DFT results

1. trigonal NaAg2Cu3Cl6 (sodium silver copper chloride) (space group P31m, No. 157): hybrid DFT (HSE06) (remark: doubtful: it includes the strain energy of another functional's geometry) energy of mixing from AgCuCl2 and NaCuCl2 in the P3m1 structure -4.798 meV/atom